DFT-PBEsol predicts that the band of the O-H stretch of hydrogen-bonded OH bonded to two Hf (one mode per cell) at the reacting site before the step O-H* + MoO2Cl2 → O-MoO2Cl* + HCl on amorphous HfO2 with 6.7 OH per nm² (1.2 nm² cell) (remark: one small patch, and a learned potential made the glass) has an average length of the stretching bonds of 0.994 Å.

DFT-PBEsol gives the band of the O-C stretch of CH3 bonded to O (mixed with the Hf-O stretch of O bonded to C and Hf; the higher in wavenumber of 2 such; one mode per cell) at the reacting site after the step O-Hf(OMe)3* + H2S → O-Hf(OMe)2(SH)* + MeOH (earlier: Hf(OMe)4 monomer binds at O-H and loses OMe as MeOH) on (101) surface of α-cristobalite SiO2 with 4.9 Q³ silanols/nm² (1.6 nm² cell) (remark: the product may have lower forms) an average length of the stretching bonds of 1.393 Å.

rev-vdW-DF2 gives the band of the N-C stretch of CH2 bonded to C and N (mixed with the C-C stretch of CH3 bonded to C; the lower in wavenumber of 2 such; one mode per cell) at the reacting site after the step Si-H* + Hf(NEt2)4 → Si-Hf(NEt2)3* + HNEt2 on dimerized Si(100) slab (2×1 reconstruction, one terminal H per dimer atom) (1.2 nm² cell) (remark: the product may have lower forms) an average length of the stretching bonds of 1.466 Å.

r2SCAN+rVV10 predicts that the band of the N-H stretch of hydrogen-bonded NH bonded to two Si (the lower in wavenumber of 2 such; one mode per cell) at the reacting site before the step N-H* + N-Hf(NH2)3* → (N)2Hf(NH2)2* + NH3 (earlier: HfCl4 binds at N-H and loses Cl as HCl, then NH3 replaces the grafted group's Cl with NH2, releasing HCl (three times)) on (0001) face of beta-Si3N4 carrying 6.0 NH2 sites and 6.0 NH sites per nm² (1.5 nm² cell) has an average length of the stretching bonds of 1.033 Å, a bond-projected interatomic force constant in Cartesian coordinates of 32.8 eV/Å² and a H···N hydrogen bond distance of 1.84 Å.

r2SCAN+rVV10 gives the band of the symmetric Mo-C stretch of CH2 bonded to two Mo and O (mixed with the skeletal bend at O bonded to C and two Mo; skeletal bend at Mo bonded to C and 10 Mo; one mode per cell) at the reacting site after the step OMe* → H2C=O* + H* (earlier: OMe is adsorbed alone) on bare Mo(110) surface (1.1 nm² cell) (remark: the product may have lower forms) an average length of the stretching bonds of 2.296 Å, a bond-projected interatomic force constant in Cartesian coordinates of 4.7 eV/Å² and a relative contribution of the named vibration to the band of 42 %.

DFT-PBEsol predicts that the band of the symmetric Ru-N stretch of N bonded to two C and two Ru (mixed with the motion of the slab's own bonds; one mode per cell) at the reacting site after the step SiMe3* → SiMe2* + Me* (earlier: SiMe3(NMe2) dissociates at its bond to NMe2) on bare Ru(0001) (1.0 nm² cell) (remark: the product may have lower forms) has an average length of the stretching bonds of 2.122 Å.

rev-vdW-DF2 predicts that the band of the S-H stretch of weakly hydrogen-bonded SH bonded to Ge (the lower in wavenumber of 2 such; one mode per cell) at the reacting site after the step S-H* + Hf(NMe2)4 → S-Hf(NMe2)3* + HNMe2 on 2×1-reconstructed (100) face of germanium with each row consisting of identically oriented SH–Ge–Ge–H dimers (1.3 nm² cell) (remark: the product may have lower forms) has an average length of the stretching bonds of 1.371 Å.